The neutral point defect C_{i} in hexagonal Ni2Cu3Al3 intermetallic (P-62m, no. 189) (24-atom cell, chemical potentials of the pure elements) was studied in r2SCAN, where its E_form equals 2.27 eV.